Simulation summary

Crystal  Space group  Method  Formation energy [eV atom⁻¹]
ordered In0.5Ga0.5As  No. 38  DFT-r2SCAN  -0.41